DFT results

According to r²SCAN on HSE06 geometries, a Fe-on-Zn substitution in zinc(II) oxide (charge +1, spin 5/2, about C3v symmetry, nucleus: O with 4 Zn at 1.96 to 1.98 Å, 4.95 Å from the atom with the most spin, mean of 9 alike) has a quadrupolar coupling constant χ of oxygen-17 of -0.31 MHz and a Voronoi atomic spin population ρ of 0.004 electrons.
At the r²SCAN+rVV10 level, a shorted metal-ferroelectric-metal structure of Pca2_1 Hf$_{0.5}$Zr$_{0.5}$O$_{2}$(001) with Ni(110) as top and bottom electrodes (8 cation planes thick, ordered alloy, fcc Ni strained to fit the film, abrupt single-domain model, polarization counted from cubic fluorite) (remark: the same calculation in HSE06 missed its lab check) shows an electron Schottky barrier height with polarization pointing away from the interface of 1.88 eV, an electron Schottky barrier height with polarization pointing toward the interface of 2.46 eV, a hole injection barrier at the electrode from which the polarization points away of 2.74 eV and a hole injection barrier at the electrode to which the polarization points of 2.16 eV.
At the r²SCAN+rVV10 level, the reaction Si-O + H2O → Si-OH + H-O of one molecule with one Si-O bond in amorphous SiO2 of ordinary density, built by bond switching (at one 1.64 Å bond picked for a low product, with the attacked Si bonded to 4 O, and the leaving O to 2 Si at an angle of 143° to the bond) (remark: this method missed its lab check on reaction energies; the glass is a bond-switching model) shows a reaction energy relative to the gas-phase molecule and the pristine glass (negative = exothermic) of -0.96 eV.
At the ωB97X-D3(BJ) level, the gas-phase oxidative addition Ru(C2H5)Cp(CO) + SiH2Cl2 → RuH(SiHCl2)(C2H5)Cp(CO) shows a q(Ru) (Hirshfeld, reactant 1) of 0.29 e, a reacting Si-H bond distance in reactant 2 of 1.47 Å, a Mayer bond order of the reacting Si-H bond in the second reactant of 0.94 and a Hirshfeld charge on Si in the second reactant of 0.35 e.
According to ωB97M-V//ωB97X-D3(BJ), the gas-phase dissociative ionization e⁻ + Sn(NEtMe)2 → Sn(NEtMe) + NEtMe⁺ (rearranged) + 2 e⁻ (remark: not checked against measurements) has a thermochemical reaction threshold ΔE(0 K) of 7.73 eV.
At the ωB97M-V//ωB97X-D3(BJ) level, the gas-phase ligand exchange SiH2Cl2 + Al(N(CH3)2)3 → SiHCl2N(CH3)2 + AlH(N(CH3)2)2 (remark: not checked against measurements; a lower saddle may exist) shows a H(TS) − ΣH(isolated starting reactants) at 298 K for step 1 of 2 on the singlet path of -7.3 kJ mol⁻¹.
According to HSE06, N on Si's site with added H near the interface of HfO2/SiO2 on Si0.75Ge0.25(001) strained to Si (2.7 Å into the Si0.75Ge0.25 from interface 1, the upper (001) face of Si0.75Ge0.25 against SiO2) (remark: one site in one model; not checked against measurements) has a binding energy (positive if bound) relative to interstitial H 6.6 Å into the Si0.75Ge0.25 (Fermi level at the VBM of Si0.75Ge0.25) of 1.91 eV, a binding energy (positive if bound) relative to interstitial H 6.6 Å into the Si0.75Ge0.25 (Fermi level at mid-gap of Si0.75Ge0.25) of 2.37 eV and a binding energy (positive if bound) relative to interstitial H 6.6 Å into the Si0.75Ge0.25 (Fermi level at the CBM of Si0.75Ge0.25) of 1.62 eV.
At the RPBE ΔSCF on r²SCAN+rVV10 geometries level, a surface Co atom (bonded to 9 Co, and to O and C of the adsorbate; level with the adsorbate-free surface's top heavy atom; one of 2 alike) beside reacted Mo(CO)6 (split into C5MoO5 (on Co) and CO (on Co)) on clean Co(0001) (coverage 1.19 per nm²) (remark: its lab check passed, but had no case like this; other products may be lower; about the mean of a spin-split line) shows a Co 2p3/2 relative binding energy (substrate line set to zero) of -0.17 eV.
At the HISS level, a substitutional Be dopant in carbon (Fd$\bar{3}$m, #227) (net spin 1 μB at charge -1 and 0 μB at charge -2) (remark: such values missed their lab check) shows a vertical emission energy for recombination of a conduction band electron with the defect in charge state -1 of 3.01 eV, a vertical optical transition energy for electron ionization at q = -2 of 3.84 eV, a vertical photoluminescence energy for hole capture at charge -2 of 2.18 eV and an optical ionization energy (vertical) for hole detrapping from charge -1 of 3.01 eV.
At the LAK level, In$_{2}$Mg$_{5}$ (Ibam, #72) (r2SCAN structure, axes c < a < b) shows a ballistic conductance per unit area across the (001) plane of 0.471 ×10¹⁵ S/m², a ballistic conductance per unit area across the (100) plane of 0.475 ×10¹⁵ S/m², a ballistic conductance per unit area across the (010) plane of 0.509 ×10¹⁵ S/m², a ballistic conductance per unit area across the (110) plane of 0.495 ×10¹⁵ S/m², a ballistic conductance per unit area across the (101) plane of 0.491 ×10¹⁵ S/m² and a ballistic conductance per unit area across the (011) plane of 0.476 ×10¹⁵ S/m².
At the r²SCAN + SOC + Boltzmann transport with a constant mean free path level, YAl2Ge2 (P-3m1) (r2SCAN structure) (remark: not checked against measurements) shows an orbital contribution to the transverse MR ratio (3-axis avg., B·λ = 100 T·nm) of 0.74 %, an orbital contribution to the transverse MR ratio (3-axis avg., B·λ = 1000 T·nm) of 25 %, a longitudinal Lorentz-force magnetoresistance Δρ/ρ$_{0}$ (three-axis mean, B × mean free path = 100 T nm) of 0.57 % and a longitudinal Lorentz-force magnetoresistance Δρ/ρ$_{0}$ (three-axis mean, B × mean free path = 1000 T nm) of 25 %.
At the HSE06 level, a H interstitial in 4H-silicon carbide (in its lowest form at each charge) (remark: not checked against measurements) shows a minimum principal component of the elastic dipole tensor, charge state -1, Fermi level at the valence band maximum (positive for expansion) of 2.2 eV, an elastic dipole P$_{mid}$ (intermediate eigenvalue, positive for outward expansion of the crystal), charge -1, E$_{F}$ = VBM of 2.2 eV and a highest principal component of the elastic dipole tensor, P$_{max}$ (charge state -1, Fermi level at the valence band maximum, positive for expansion of the host) of 7.0 eV.